pristine Pt(111), one impact of a neutral 6.8 eV Xe atom, polar angle of incidence 30°, impact parameters of 1.38 Å and 1.86 Å with respect to two first-layer Pt atoms, surface temperature 0 K, evaluated when the force on the projectile peaks by RPBE on r2SCAN geometries (remark: not checked against measurements; one trajectory, not a mean) → E_pot relative to the resting slab plus the isolated projectile 3.95 eV
pristine W(110), one impact of a neutral 15 eV Ar atom, incident along the normal, on a line that passes 0.87 Å from W at the top and 0.84 Å from W 2.1 Å below the top, slab at 0 K, at the moment of the greatest force on the projectile by r2SCAN+rVV10 on r2SCAN geometries (remark: not checked against measurements; one trajectory, not a mean) → E_pot relative to the resting slab plus the isolated projectile 10.66 eV
silicon (100) (clean p(2×2) buckled-dimer starting surface, added fluorine coverage 13.5 nm⁻²), one impact of a neutral 25 eV Ar atom, incident along the normal, on a line that passes 0.72 Å from F 1.0 Å above the top and 1.81 Å from Si 0.2 Å below the top, slab at 0 K, at the moment of the greatest force on the projectile by PBEsol on r2SCAN geometries (remark: not checked against measurements; one trajectory, not a mean) → E_pot relative to the resting slab plus the isolated projectile 8.32 eV
free sheet of graphene, one impact of a neutral 25 eV Ar atom, incident along the normal, on a line that passes 1.10 Å from C at the top and 1.11 Å from C at the top, slab at 0 K, at the moment of the greatest force on the projectile by r2SCAN+rVV10 on r2SCAN geometries (remark: not checked against measurements; one trajectory, not a mean) → E_pot relative to the resting slab plus the isolated projectile 13.71 eV
bare m-HfO2(-111) surface, one impact of a neutral 25 eV Ar atom, incident along the normal, aimed at a point 0.1 Å from the highest atom, which is O, on a line that passes 0.10 Å from O at the top and 1.82 Å from Hf 0.9 Å below the top, slab at 0 K, at the moment of the greatest force on the projectile by PBEsol on r2SCAN geometries (remark: not checked against measurements; one trajectory, not a mean) → E_pot relative to the resting slab plus the isolated projectile 9.41 eV
pristine Mo(110), one impact of a neutral 5 eV H atom, at normal incidence, aiming point 0.1 Å from the highest Mo atom, line of incidence 0.10 Å from surface Mo and 1.47 Å from Mo at a depth of 2.1 Å, substrate at 0 K, when the force on the projectile peaks by r2SCAN (remark: not checked against measurements; one trajectory, not a mean; leaves out the loss to the electrons, which may be larger) → E_pot relative to the resting slab plus the isolated projectile 4.94 eV
two-dimensional MoS2 monolayer, one impact of a neutral 25 eV He atom, incident along the normal, aimed at a point 0.1 Å from the highest Mo atom, on a line that passes 1.77 Å from S at the top and 1.80 Å from S at the top, slab at 0 K, at the moment of the greatest force on the projectile by RPBE on r2SCAN geometries (remark: not checked against measurements; one trajectory, not a mean) → E_pot relative to the resting slab plus the isolated projectile 24.27 eV
bare Cu(111), one impact of a neutral 15 eV Ar atom, incident along the normal, aimed at a point 0.1 Å from the middle of the widest gap between the top atoms, on a line that passes 1.36 Å from Cu at the top and 1.47 Å from Cu at the top, slab at 0 K, at the moment of the greatest force on the projectile by RPBE on r2SCAN geometries (remark: not checked against measurements; one trajectory, not a mean) → E_pot relative to the resting slab plus the isolated projectile 10.57 eV
bare Si0.5Ge0.5(100)-p(2×2) with asymmetric dimers, one impact of a neutral 25 eV Ar atom, incident along the normal, aimed at a point 0.1 Å from the highest atom, which is Ge, on a line that passes 0.09 Å from Ge at the top and 1.84 Å from Ge 1.7 Å below the top, slab at 0 K, at the moment of the greatest force on the projectile by r2SCAN (remark: not checked against measurements; one trajectory, not a mean) → E_pot relative to the resting slab plus the isolated projectile 15.81 eV